Simulation summary

Crystal; System; Theory; Remark; Result
the reaction Si2Cl6* → SiCl2SiCl3* + Cl* on Si-terminated tetragonal MoSi2(112) precovered with 9.7 O per nm²; 1.24 nm² cell; RPBE//rev-vdW-DF2; "the layer has a lower arrangement that the search missed; the surface itself rearranges; counts from the reactant's rearranged layer; the search may have missed a lower arrangement of the layer; may include a further rebuilding of the surface; the barrier may be too low, as DFT didn't follow the whole path"; energy of the transition state relative to the gas-phase reactant 1.53 eV
decomposition of surface-bound NH3 to surface-bound NH2 and H on Mo(110) with 4.5 coadsorbed N(CH3)2 per nm²; slab area 1.12 × 10⁻¹⁴ cm² per cell; optB88-vdW//rev-vdW-DF2; "the same calculation in rev-vdW-DF2 missed its lab check on clean surfaces' barriers; the barrier may be too high, as the path starts above the reactants' lowest state; the layer rearranges into a higher form than its reference, and a lower one may exist; any barrier to entering the layer is left out"; energy of the transition state relative to the gas-phase reactant 0.19 eV
reaction Si(CH3)3(N(C(CH3)(NCH3))(CH3))* → Si(CH3)2(N(C(CH3)(NCH3))(CH3))* + CH3* on Ru(0001); -; RPBE//rev-vdW-DF2; -; energy of the transition state relative to the gas-phase reactant 1.43 eV
Cl loss from TiCl4* to give TiCl3* and Cl* on the Si-terminated (111) facet of C54-type TiSi2 already carrying 8.8 Si adatoms per nm²; slab area 1.36 × 10⁻¹⁴ cm² per cell; RPBE//rev-vdW-DF2; -; "energy of the transition state relative to the gas-phase reactant 0.95 eV; energy of the transition state less that on the clean surface, both relative to the gas 0.32 eV"
the reaction Cu(dmap)2* → Cu(CH3N(CH3)CH2C(CH3)O)(dmap)* + H* on Al-terminated θ-CuAl2(001) precovered with 3.8 CH3 per nm²; 1.83 nm² cell, dmap: 1-dimethylamino-2-propoxide; rev-vdW-DF2; "this method missed its lab check on clean surfaces' barriers; the barrier may be too high, as the path starts above the reactants' lowest state; the surface itself rearranges; the layer rearranges into a higher form than its reference, and a lower one may exist; the search may have missed a lower arrangement of the layer"; energy of the transition state relative to the gas-phase reactant -2.88 eV
surface reaction N2O_ads → NO_ads + N_ads on single-crystal Rh(111); -; RPBE//rev-vdW-DF2; -; energy of the transition state relative to the gas-phase reactant 0.59 eV
CH3CH2OH* → CH3CH2O* + H* on Ir(111) already carrying 11.6 × 10¹⁴ F adatoms/cm²; slab area 1.03 × 10⁻¹⁴ cm² per cell; RPBE//rev-vdW-DF2; any barrier to entering the layer is left out; energy of the transition state relative to the gas-phase reactant 0.61 eV